DFT results

Calculations on the (110) surface of potassium barium mercury antimonide KBaHgSb (space group #216) (8.7 Å slab) with HSE06 yield a surface energy of 0.35 J/m². With PBEsol, we obtain for the (001) Al2Ge2O7 surface (space group #15) (13.7 Å slab) a surface energy of 1.21 J/m². With r²SCAN, we obtain for the (100) surface of Ru-Ir-Co compound RuIr3Co (space group #12) (9.7 Å slab) (remark: doubtful) a surface energy of 2.86 J/m². With r²SCAN, we obtain for the (11-20) Sb4Te3 surface (space group #166) (6.5 Å slab) a surface energy of 0.38 J/m². With HSE06, we obtain for the (0001) surface of Ir-Al compound IrAl3 (space group #194) (15.5 Å slab) (remark: doubtful: it includes the strain energy of another functional's geometry) a surface energy of 1.64 J/m². With SevenNet-0 (machine-learned potential), we obtain for the (10-10) surface of manganese copper germanide Mn3Cu4Ge2 (space group #189) (6.0 Å slab) a surface energy of 1.05 J/m². With GAM, we obtain for the (010) Pb5S2SeTe2 surface (space group #12) (8.7 Å slab) (remark: doubtful: it includes the strain energy of another functional's geometry) a surface energy of 0.10 J/m². Calculations on the (10-10) surface of Ti-Ru-Al compound Ti2RuAl3 (space group #194) (8.8 Å slab) with HISS+SOC (remark: doubtful: it includes the strain energy of another functional's geometry) yield a surface energy of 1.82 J/m². With r²SCAN, we obtain for the (100) surface of V5Pd7 (space group C2/m) (12.2 Å film) a surface energy of 2.24 J/m². Calculations on the (100) surface of cadmium selenide CdSe (space group #59) (8.6 Å slab) with LDA (remark: doubtful: it includes the strain energy of another functional's geometry) yield a surface energy of 0.37 J/m². Calculations on the (11-20) surface of InGa2B2Sb5 (space group R3m) (8.2 Å film) with r²SCAN yield a surface energy of 0.36 J/m². With r²SCAN, we obtain for the (110) surface of Mn-Ir-Al compound MnIr2Al3 (space group #123) (8.3 Å slab) a surface energy of 1.99 J/m². With r²SCAN, we obtain for the (11-20) surface of Ru-Co-Ni compound Ru2CoNi (space group #187) (7.8 Å slab) (remark: doubtful: it includes the strain energy of another functional's geometry) a surface energy of 2.76 J/m². Calculations on the (110) surface of potassium silver carbide KAgC2 (space group #123) (14.9 Å slab) with PET-OMat-S (machine-learned potential) yield a surface energy of 0.11 J/m². Calculations on the (10-10) NiAs-type NbS surface (8.5 Å slab) with LDA (remark: doubtful: it includes the strain energy of another functional's geometry) yield a surface energy of 1.29 J/m². Calculations on the (110) surface of Ti-Pd-Cu-In compound TiPdCuIn (space group #216) (11.1 Å slab) with r²SCAN yield a surface energy of 1.57 J/m².